Computed values

HISS run on monoclinic O2Zr, Ba_Zr defect, spin-polarized, total moment 2 μB at charge state +2 and 1 μB at charge state +1 (remark: the same atoms are lower as another defect; such values missed their lab check) finished: vertical emission energy if radiative (electron capture at charge +2) = 3.52 eV
r2SCAN run on amorphous mixed oxide of indium, gallium and zinc in the atomic proportions 1:4:1, O atom (bonded to 1 In, 2 Ga and 1 Zn; to 1 In, 1 Ga and 1 Zn without the defect; 2.48 Å from the defect) at an O vacancy holding one H (charge -1; as H on metal; the missing O was bonded to 1 In, 1 Ga and 1 Zn; nearest metals Ga at 1.5 Å, In at 1.8 Å, Zn at 2.3 Å, In at 3.4 Å and Ga at 3.6 Å) (remark: such values missed their lab check; a learned potential made the glass; metals trap two of the electrons, and in HSE06 such forms are almost never as stable as charge +1) finished: quadrupole coupling C_Q of ¹⁷O = -3.38 MHz, field-gradient asymmetry η = 0.70